Simulation summary

| Formula | Symmetry | Case | Theory | Remark | Result | experiment |
|---|---|---|---|---|---|---|
| orthorhombic Sn<sub>3</sub>O<sub>4</sub> | #55 | - | GW (G0W0 from r2SCAN) | - | calculated band gap 1.82 eV | Sn3O4 (phase not stated): optical gap 2.62 eV (hydrothermally grown microspheres) |
| rhombohedral Y<sub>3</sub>N<sub>2</sub> | #166 | (11-20) facet, 5.2 Å film | DFT-r2SCAN | - | density of states within about 0.2 eV of the Fermi level 0.765 states/eV per atom | - |
| rhombohedral TlRbC<sub>2</sub>O<sub>6</sub> | #148 | Va<sub>Tl</sub><sup>×</sup> defect, 40-atom cell | DFT-HSE06 | - | calculated widest gap near the Fermi level 2.538 eV; calculated gap between filled and empty levels 0.000 eV; net spin moment of the cell 3 μB; largest spin moment on one atom 0.194 μB | - |
| monoclinic Ga<sub>2</sub>In<sub>3</sub>N<sub>2</sub>Sb<sub>3</sub> | #5 | - | DFT-r2SCAN | - | calculated band gap 0.00 eV | - |
| tetragonal CoRh<sub>2</sub>Sb | - | (100) facet, 7.9 Å film | rVV10 | - | density of states within about 0.2 eV of the Fermi level 1.058 states/eV per atom; spin polarisation near the Fermi level -25.80 %; largest spin moment on one atom 1.819 μB | - |
| rhombohedral Au<sub>3</sub>Li<sub>2</sub>KP<sub>2</sub> | #166 | - | DFT-PBEsol | - | highest zone-centre vibration of the computed cell 379.1 cm⁻¹ | - |
| monoclinic PdZnIr<sub>2</sub>La<sub>2</sub> | #12 | - | PET-OMAD-S (machine-learned potential) | - | shear modulus (Hill average) 39.34 GPa; Young's modulus (Hill average) 107.2 GPa; energy of mixing from LaIrPd and LaIrZn in the Imma structure -56.36 meV/atom; Poisson's ratio (Hill average) 0.363; longitudinal speed of sound in a polycrystal 3.858 km/s; transverse speed of sound in a polycrystal 1.789 km/s | - |
| SiSe2 | P-4m2 | sheet, 3 layers | rVV10 | - | cleavage energy 0.36 J/m2 | - |
| orthorhombic BaSi<sub>2</sub> | #62 | F<sub>Si</sub> defect (site 1 of 3), 3.12% F | DFT-r2SCAN | - | lattice constant a 8.892 Å; lattice constant b 6.784 Å; lattice constant c 11.69 Å; mean distance from the doped site to its 3 nearest neighbours 2.591 Å; change in volume per atom -0.505 % | - |
| monoclinic CdCu<sub>2</sub>SiSSe<sub>3</sub> | #8 | (010) facet, 8.0 Å film | PET-OMAD-S (machine-learned potential) | - | surface energy 0.52 J/m2 | - |
| rhombohedral ZnCaAsH | #166 | As<sub>Zn</sub><sup>×</sup> defect, 56-atom cell | DFT-r2SCAN | - | net spin moment of the cell 1 μB; largest spin moment on one atom 0.142 μB | - |
| monoclinic ordered Sn<sub>2</sub>HgSe<sub>0.5</sub>STe<sub>1.5</sub> | #6 | - | DFT-HSE06 | - | median energy of the optical transitions 2.814 eV; energy of mixing from Sn4Hg2S3Te3 and Sn4Hg2Se3Te3 in the Pm structure 2.743 meV/atom | - |
| monoclinic MnS<sub>6</sub>F<sub>2</sub> | #12 | - | PBEsol+SOC | not the ground state | mean electron effective mass 0.86 m_e | - |
| OsMgO<sub>4</sub> | - | (010) surface slab, about 13 Å thick ({110} on the underlying tetragonal axes), with S for the outermost O | DFT-HSE06 | - | calculated band gap 0.00 eV | - |
| monoclinic ordered YTa<sub>0.5</sub>Nb<sub>0.5</sub>N<sub>2</sub>O | #6 | - | LAK | doubtful | mean electron effective mass 1.27 m_e | - |
| monoclinic ordered Sn<sub>0.25</sub>Ge<sub>0.75</sub> | #10 | (100) facet, 6.8 Å film, hydrogen-capped | DFT-r2SCAN | doubtful: a label or description may not fit the structure that was computed | ionization energy 4.58 eV | - |